First-principles data

transition-state theory on r²SCAN+rVV10 predicts that the reaction O-H* + GaMe3 → O-GaMe2* + CH4 (GaMe3 = trimethylgallium) at a full inhibitor layer of (dimethylamino)trimethylsilane (bound by SiMe3(NMe2) + H* → SiC3H9* + C2H7N; 2.8 per nm²), less one molecule per cell, on amorphous SiO2 film surface with an areal OH density of 4.1/nm² (at a gas pressure of 10 Pa, in a 1.45 nm² simulation cell) (remark: not checked against measurements; one patch of a glass that a learned potential made; the slab has a lower form; with estimated vibrations) has an Arrhenius activation energy for reaction from the adsorbed state (250 °C) of 0.84 eV, a base-10 logarithm of the Arrhenius A factor for reaction from the adsorbed precursor state in s⁻¹ at 250 °C of 13.1, a decadic logarithm of the rate coefficient in s⁻¹ for reaction out of the adsorbed state at 250 °C of 5.0, a decadic logarithm of the reverse reaction rate constant, k in s⁻¹, at 250 °C of -8.1, an activation energy from the local Arrhenius slope for gaseous product desorption at 250 °C of 0.08 eV and a log10 of the attempt frequency for desorption of the volatile product in s⁻¹ at 250 °C of 13.3.
transition-state theory on rev-vdW-DF2//r²SCAN+rVV10 gives the reaction O-H* + Hf(MeCp)2Me(OMe) → O-Hf(MeCp)2Me* + MeOH (Hf(MeCp)2Me(OMe) = methoxo(methyl)bis(methylcyclopentadienyl)hafnium) on TiN(111), with a full layer of O in the places of the next N, and H on one O in three (1.62 nm² cell, gas at 10 Pa) (remark: this method missed its lab check on sticking probabilities; the saddle may be that of another motion; with estimated vibrations) a decadic logarithm of the rate coefficient in s⁻¹ for reaction out of the adsorbed state at 250 °C of -6.1.
HSE06-D3(BJ)//r²SCAN+rVV10 predicts that the reaction O-[C3H9Si]* + GaCl3 → O-GaCl2* + [C3H9Si]Cl at a full inhibitor layer of (dimethylamino)trimethylsilane (bound by SiMe3(NMe2) + H* → SiC3H9* + C2H7N; 2.5 per nm²), less one molecule per cell, on amorphous HfO2 film surface with an areal OH density of 6.7/nm² (surface cell area 1.19 nm²) (remark: not checked against measurements; one patch of a glass that a learned potential made) has a transition-state energy relative to the separated reactants of 0.25 eV, an adsorbed-product state energy with respect to the isolated reactants of -0.55 eV and an energy of the separated products relative to the separated reactants of 0.07 eV.
optB88-vdW//r²SCAN+rVV10 gives the reaction [C3H4F3S]* + HfCl4 → Cl* + [C3H4F3S]HfCl3 at a full inhibitor layer of CF3C2H4SH (bound by CF3C2H4SH → C3H4SF3* + ½ H2; 6.1 per nm²) on bare (110) face of tungsten (surface cell area 1.48 nm²) (remark: not checked against measurements; a structure isn't fully relaxed; from a constrained structure, not a true saddle) a transition-state energy relative to the separated reactants of 4.82 eV and an Ea from the adsorbed state of 5.26 eV.
r²SCAN+rVV10 gives the reaction C5H9O2* + H2O → tBuCOOH + OH* at a full inhibitor layer of pivalic acid (bound by tBuCOOH → C5H9O2* + ½ H2; 3.8 per nm²) on bare Ru(0001) (1.57 nm² cell) a H–O separation at the saddle point for the bond that forms of 1.09 Å, an O–H separation at the saddle point for the bond that breaks of 1.32 Å and a TS imaginary frequency (lower bound) of 74 cm⁻¹.